Simulation summary

| formula | case | theory | net spin on the atom (in its Voronoi cell) [electrons] |
|---|---|---|---|
| silicon | substitutional In paired with substitutional In, charge -1, spin 1/2, about D3d symmetry, nucleus: Si with 4 Si at 2.34 to 2.36 Å, 7.55 Å from the atom with the most spin, mean of 6 alike | r2SCAN on HSE06 geometries | 0.008 |